SnSrS2 in P21/m by DFT-PBEsol => minimum interatomic distance 2.730 Å
GeSiC in Cm by DFT-r2SCAN => minimum interatomic distance 1.555 Å
Ni3Pt2B2 in C2/m by DFT-r2SCAN => minimum interatomic distance 2.003 Å
In2CuAgSe2Te2 in C2 by DFT-HSE06 => minimum interatomic distance 2.487 Å
Ga3Al2As4Sb in Cm by DFT-HSE06 => minimum interatomic distance 2.454 Å
SnAgYTe3 in P21/m by DFT-HSE06 => minimum interatomic distance 2.813 Å
Pb4SSe2Te in C2/m by DFT-r2SCAN => minimum interatomic distance 3.029 Å
divanadium trioxide in C2/m by DFT-r2SCAN => minimum interatomic distance 1.767 Å
Zn13Ni in C2/m by DFT-r2SCAN => minimum interatomic distance 2.498 Å
CoTi2S4 in C2/m by DFT-r2SCAN => minimum interatomic distance 2.300 Å
WHfBaN4 in P21/m by DFT-HSE06 => minimum interatomic distance 1.783 Å
InPS2Se2 in C2 by DFT-PBEsol => minimum interatomic distance 2.054 Å
SrAgBiSe3 in P21/m by DFT-HSE06 => minimum interatomic distance 2.715 Å
Zn3SeTe2 in Cc by DFT-HSE06 => minimum interatomic distance 2.484 Å
RhTiCoSe4 in Cm by DFT-r2SCAN => minimum interatomic distance 2.429 Å
TlHClBr in Cm by DFT-PBEsol => minimum interatomic distance 1.411 Å